Ti6FeAl2 (space group P-62m, no. 189) | r2SCAN | density of states at the Fermi level 0.99 per eV per atom
ScTi2In4 (space group I4/mmm, no. 139) | r2SCAN | ħω_p 2.58 eV | rms band velocity at the Fermi level 3.13 ×10⁵ m/s | ρ_0λ product 24.5 ×10⁻¹⁶ Ω m² | smallest intraband plasma frequency 2.53 eV | highest plasma frequency ω_p in any direction 2.67 eV | ρλ product along the best axis 23.9 ×10⁻¹⁶ Ω m²
Fr2HgPo2 (space group C2/m, no. 12) | r2SCAN+rVV10 shifted to the HSE06 gap | refractive index at 589 nm at 23° to the c axis 2.42 | n (E ∥ b, λ = 589 nm) 2.62 | refractive index at 589 nm in a direction 40° from the a axis 3.54
Au3Sn2Sb2 (space group C2/m, no. 12) | r2SCAN+rVV10 | calculated SOC-corrected band gap 0.00 eV